With DFT-r2SCAN, we obtain for a (010)-oriented surface of YbPtGe in Pnma (slab thickness = 6.5 Å) a mean distance to the nearest neighbour of 2.655 Å, a distance between the film's outermost nuclei of 4.597 Å and a shortest distance between two atoms of 2.519 Å.

Calculations on a (100)-oriented surface of potassium tin tribromide in Cmcm (slab thickness = 6.4 Å) with HISS yield an electron affinity of 2.69 eV.